Calculated properties

At the HSE06 ΔSCF on r²SCAN+rVV10 geometries level, a surface Hf atom (bonded to 6 O, and to N of the adsorbate; 3.2 Å below the adsorbate-free surface's top heavy atom) beside intact adsorbed imidazole on amorphous HfO2 with 6.7 OH per nm² (coverage 0.84 per nm²) (remark: its lab check passed, but had no case like this; one small patch, and a learned potential made the glass; less sure for a transition metal in a compound) shows a core-level Hf 4f7/2 binding-energy shift (relative to the substrate's own line) of 0.26 eV.